* Sc₇Ti₂TaN₁₀ (P2/m): DFT-r2SCAN smallest principal value of ħω_p 4.23 eV, middle principal plasma frequency normalised by the highest 0.82, flat-surface absorptance averaged over the solar spectrum 49 %, light transmittance τv of a layer of thickness 200 nm under daylight illumination 9 %, plasmonic quality factor −ε1/ε2 at 555 nm 0.00, reflectance at 555 nm 8 %
* Y₄TaN₅ (I4/m): DFT-r2SCAN smallest principal value of ħω_p 4.27 eV, middle principal plasma frequency normalised by the highest 0.83, flat-surface absorptance averaged over the solar spectrum 47 %, light transmittance τv of a layer of thickness 200 nm under daylight illumination 13 %, plasmonic quality factor −ε1/ε2 at 555 nm 0.00, reflectance at 555 nm 6 %
* YTa₂O₆ (Pmc2₁), wavelength: 633, thickness: 10: DFT-r2SCAN smallest principal value of ħω_p 0.24 eV, middle principal plasma frequency normalised by the highest 0.81, transparency bandwidth above the lowest plasmon energy 3.01 eV, reflectance at 633 nm 6 %, plasmonic quality factor −ε1/ε2 at 633 nm 0.00, CIELAB lightness 25
* Li4MgZr15N20 (P4/m): DFT-r2SCAN smallest principal value of ħω_p 4.43 eV, middle principal plasma frequency normalised by the highest 0.83, flat-surface absorptance averaged over the solar spectrum 48 %, light transmittance τv of a layer of thickness 10 nm under daylight illumination 84 %, plasmonic quality factor −ε1/ε2 at 633 nm 0.00, reflectance at 633 nm 3 %
* AlCrZr₁₂N₁₆ (P4/mmm), wavelength: 555, thickness: 200: DFT-PBEsol smallest principal value of ħω_p 3.75 eV, middle principal plasma frequency normalised by the highest 0.83, transparency bandwidth above the lowest plasmon energy 0.00 eV, reflectance at 555 nm 14 %, plasmonic quality factor −ε1/ε2 at 555 nm 0.00, CIELAB lightness 46
* AlTi₂O₄ (Fd-3m), wavelength: 633, thickness: 10: DFT-PBEsol smallest principal value of ħω_p 3.34 eV, middle principal plasma frequency normalised by the highest 1, transparency bandwidth above the lowest plasmon energy 2.07 eV, reflectance at 633 nm 60 %, plasmonic quality factor −ε1/ε2 at 633 nm 1.33, CIELAB lightness 76
* Cu2SCl (R3m): DFT-r2SCAN smallest principal value of ħω_p 2.38 eV, middle principal plasma frequency normalised by the highest 1, flat-surface absorptance averaged over the solar spectrum 58 %, light transmittance τv of a layer of thickness 200 nm under daylight illumination 13 %, plasmonic quality factor −ε1/ε2 at 555 nm 0.00, reflectance at 555 nm 4 %
* 3R-niobium disulfide: DFT-r2SCAN smallest principal value of ħω_p 0.59 eV, middle principal plasma frequency normalised by the highest 1, flat-surface absorptance averaged over the solar spectrum 69 %, light transmittance τv of a layer of thickness 10 nm under daylight illumination 68 %, plasmonic quality factor −ε1/ε2 at 633 nm 0.00, reflectance at 633 nm 25 %
* Mg₂CoH₆ (P4₂/mnm): DFT-r2SCAN smallest principal value of ħω_p 1.06 eV, middle principal plasma frequency normalised by the highest 1, flat-surface absorptance averaged over the solar spectrum 73 %, light transmittance τv of a layer of thickness 200 nm under daylight illumination 37 %, plasmonic quality factor −ε1/ε2 at 555 nm 0.00, reflectance at 555 nm 16 %
* PbLuMn2Te8 (Amm2): r²SCAN+rVV10 smallest principal value of ħω_p 0.13 eV, middle principal plasma frequency normalised by the highest 0.99, flat-surface absorptance averaged over the solar spectrum 48 %, light transmittance τv of a layer of thickness 10 nm under daylight illumination 57 %, plasmonic quality factor −ε1/ε2 at 633 nm 0.00, reflectance at 633 nm 22 %
* CoFe₃Al₈N₁₂ (P3m1), wavelength: 555, thickness: 200: DFT-r2SCAN smallest principal value of ħω_p 0.00 eV, middle principal plasma frequency normalised by the highest 0.94, reflectance at 555 nm 26 %, plasmonic quality factor −ε1/ε2 at 555 nm 0.00, CIELAB lightness 58, a* (redness/greenness) 2
* La3AlO5 (P4/mmm): DFT-r2SCAN smallest principal value of ħω_p 1.14 eV, middle principal plasma frequency normalised by the highest 1, flat-surface absorptance averaged over the solar spectrum 57 %, light transmittance τv of a layer of thickness 10 nm under daylight illumination 74 %, plasmonic quality factor −ε1/ε2 at 633 nm 0.51, reflectance at 633 nm 51 %
* TiW₂O₆F₃ (P3m1), wavelength: 555, thickness: 200: DFT-PBEsol smallest principal value of ħω_p 2.31 eV, middle principal plasma frequency normalised by the highest 1, transparency bandwidth above the lowest plasmon energy 0.34 eV, reflectance at 555 nm 9 %, plasmonic quality factor −ε1/ε2 at 555 nm 0.00, CIELAB lightness 37
* WN₂H (P3m1): DFT-r2SCAN smallest principal value of ħω_p 0.61 eV, middle principal plasma frequency normalised by the highest 1, flat-surface absorptance averaged over the solar spectrum 65 %, light transmittance τv of a layer of thickness 10 nm under daylight illumination 41 %, plasmonic quality factor −ε1/ε2 at 633 nm 0.00, reflectance at 633 nm 34 %
* Li₂Cu₅S₅ (C2): DFT-r2SCAN smallest principal value of ħω_p 3.52 eV, middle principal plasma frequency normalised by the highest 0.90, flat-surface absorptance averaged over the solar spectrum 44 %, light transmittance τv of a layer of thickness 10 nm under daylight illumination 92 %, plasmonic quality factor −ε1/ε2 at 633 nm 1.28, reflectance at 633 nm 53 %
* In6Ga (Pbcm): DFT-r2SCAN smallest principal value of ħω_p 4.99 eV, middle principal plasma frequency normalised by the highest 0.88, flat-surface absorptance averaged over the solar spectrum 10 %, plasmonic quality factor −ε1/ε2 at 633 nm 2.47, reflectance contrast between polarisations at 633 nm 2 points, mean interband contribution to Im ε between 800 and 2500 nm 108.0
* Ca₃YO₄ (Pm-3m): DFT-r2SCAN smallest principal value of ħω_p 4.13 eV, middle principal plasma frequency normalised by the highest 1, flat-surface absorptance averaged over the solar spectrum 43 %, light transmittance τv of a layer of thickness 10 nm under daylight illumination 95 %, plasmonic quality factor −ε1/ε2 at 633 nm 2.19, reflectance at 633 nm 66 %
* ScTiN2 (R-3m), wavelength: 633, thickness: 10: DFT-r2SCAN smallest principal value of ħω_p 5.61 eV, middle principal plasma frequency normalised by the highest 1, transparency bandwidth above the lowest plasmon energy 0.00 eV, reflectance at 633 nm 25 %, plasmonic quality factor −ε1/ε2 at 633 nm 0.09, CIELAB lightness 51
* Tb3PS2 (Immm): DFT-r2SCAN smallest principal value of ħω_p 4.95 eV, middle principal plasma frequency normalised by the highest 0.92, flat-surface absorptance averaged over the solar spectrum 38 %, light transmittance τv of a layer of thickness 200 nm under daylight illumination 6 %, plasmonic quality factor −ε1/ε2 at 555 nm 0.00, reflectance at 555 nm 11 %
* Nd₇ThB₄₈ (I4/mmm): DFT-r2SCAN smallest principal value of ħω_p 5.17 eV, middle principal plasma frequency normalised by the highest 1, flat-surface absorptance averaged over the solar spectrum 41 %, light transmittance τv of a layer of thickness 200 nm under daylight illumination 6 %, plasmonic quality factor −ε1/ε2 at 555 nm 0.00, reflectance at 555 nm 11 %
* Mo4O7F (P1), wavelength: 555, thickness: 200: DFT-r2SCAN smallest principal value of ħω_p 1.16 eV, middle principal plasma frequency normalised by the highest 0.62, reflectance at 555 nm 31 %, plasmonic quality factor −ε1/ε2 at 555 nm 0.00, CIELAB lightness 62, a* (redness/greenness) 10
* Lu3AsSeS (Imm2): r²SCAN+rVV10 smallest principal value of ħω_p 4.68 eV, middle principal plasma frequency normalised by the highest 0.95, flat-surface absorptance averaged over the solar spectrum 42 %, light transmittance τv of a layer of thickness 10 nm under daylight illumination 80 %, plasmonic quality factor −ε1/ε2 at 633 nm 0.73, reflectance at 633 nm 41 %
* Ti₃Nb₃W₂O₁₆ (C2): DFT-r2SCAN smallest principal value of ħω_p 0.52 eV, middle principal plasma frequency normalised by the highest 0.20, flat-surface absorptance averaged over the solar spectrum 70 %, light transmittance τv of a layer of thickness 10 nm under daylight illumination 74 %, plasmonic quality factor −ε1/ε2 at 633 nm 0.00, reflectance at 633 nm 16 %
* Ti₄Si₂N₇ (P-3m1): DFT-r2SCAN smallest principal value of ħω_p 0.14 eV, middle principal plasma frequency normalised by the highest 1, flat-surface absorptance averaged over the solar spectrum 45 %, light transmittance τv of a layer of thickness 200 nm under daylight illumination 9 %, plasmonic quality factor −ε1/ε2 at 555 nm 0.00, reflectance at 555 nm 7 %